crystal, system, functional, remark, intrinsic E_c from the steepest slope of the path (forward) [MV/cm], "intrinsic switching field from the maximum slope of the energy path, backward [MV/cm]"
"Ga and Gd co-doped wurtzite AlN (12.5% and 12.5% of cation sites, respectively)", "stress-free, one quasi-random Al36Ga6Gd6N48 cell, uniform polarization reversal through the layered hexagonal structure", LDA, the same calculation in r2SCAN+rVV10 missed its lab check; real films switch at far lower fields, 27.0, 27.4
polar o-ZrO₂ co-doped on the cation sublattice with Sc (12.5%) and W (6.25%), "stress-free, one quasi-random Zr26Sc4W2O64 cell, uniform polarization reversal with the polar and spacer layers swapping roles", r2SCAN+rVV10, this method missed its lab check; another path to the same state is lower; real films switch at far lower fields, 9.3, 12.0
"Li and Al co-doped wurtzite ZnO (4.17% and 4.17% of cation sites, respectively)", "stress-free, one quasi-random Zn44Li2Al2O48 cell, uniform polarization reversal through the layered hexagonal structure", GGA-PBEsol, the same calculation in r2SCAN+rVV10 missed its lab check; real films switch at far lower fields, 19.1, 18.0
"Mg and Ge co-doped wurtzite AlN (12.5% and 12.5% of cation sites, respectively)", "stress-free, one quasi-random Al36Mg6Ge6N48 cell, uniform polarization reversal through the layered hexagonal structure", LDA, the same calculation in r2SCAN+rVV10 missed its lab check; real films switch at far lower fields, 28.1, 27.7
wurtzite Zn0.67Mg0.33O with La on 4.17% of the cation sites and compensating vacancies on 2.08% of the cation sites, "stress-free, one quasi-random Zn29Mg16La2O48 cell, uniform polarization reversal through the layered hexagonal structure", LDA, the same calculation in r2SCAN+rVV10 missed its lab check; real films switch at far lower fields, 9.8, 9.9
Ca-substituted polar orthorhombic HfO₂ with Ca on 6.25% of cation sites and 3.12% of the O sites vacant to compensate it, "(111) film at +2% biaxial strain, one quasi-random Hf30Ca2O62 cell, uniform polarization reversal with the polar and spacer layers swapping roles", GGA-PBEsol, the same calculation in r2SCAN+rVV10 missed its lab check; real films switch at far lower fields, 7.4, 5.0
polar orthorhombic (Pca21) ZrO2 with Nd on 6.25% of the cation sites and compensating vacancies on 1.56% of the O sites, "(001) film at +2% biaxial strain, one quasi-random Zr30Nd2O63 cell, uniform polarization reversal with oxygen crossing the cation planes, through Pbcm", GGA-PBEsol, the same calculation in r2SCAN+rVV10 missed its lab check; real films switch at far lower fields, 14.2, 14.1
Sr-substituted polar orthorhombic Hf₀.₅Zr₀.₅O₂ with Sr on 3.12% of cation sites and 1.56% of the O sites vacant to compensate it, "(111) film at +3% biaxial strain, one quasi-random Zr16Hf15SrO63 cell, uniform polarization reversal with oxygen crossing the cation planes, through Pbcm", GGA-PBEsol, the same calculation in r2SCAN+rVV10 missed its lab check; real films switch at far lower fields, 18.0, 16.2
O-doped wurtzite Al₀.₇₅Sc₀.₂₅N with O on 6.25% of anion sites and charge-compensating vacancies on 2.08% of cation sites, "(0001) film at +3% biaxial strain, one quasi-random Al35Sc12N45O3 cell, uniform polarization reversal through the layered hexagonal structure", GGA-PBEsol, the same calculation in r2SCAN+rVV10 missed its lab check; real films switch at far lower fields, 10.8, 9.6
wurtzite Al0.67Sc0.33N with Mg on 8.33% of the cation sites and Si on 8.33% of the cation sites, "stress-free, one quasi-random Al24Sc16Si4Mg4N48 cell, uniform polarization reversal through the layered hexagonal structure", GGA-PBEsol, the same calculation in r2SCAN+rVV10 missed its lab check; real films switch at far lower fields, 8.3, 9.1
"Zn₀.₆₇Mg₀.₃₃O:Se (wurtzite, 2.08% of anion sites substituted)", "stress-free, one quasi-random Zn32Mg16O47Se cell, uniform polarization reversal through the layered hexagonal structure", LDA, the same calculation in r2SCAN+rVV10 missed its lab check; real films switch at far lower fields, 13.2, 12.1
Ga-substituted polar orthorhombic Hf₀.₂₅Zr₀.₇₅O₂ with Ga on 6.25% of cation sites and 1.56% of the O sites vacant to compensate it, "stress-free, one quasi-random Zr23Hf7Ga2O63 cell, uniform polarization reversal with the polar and spacer layers swapping roles", r²SCAN, the same calculation in r2SCAN+rVV10 missed its lab check; real films switch at far lower fields, 6.1, 4.0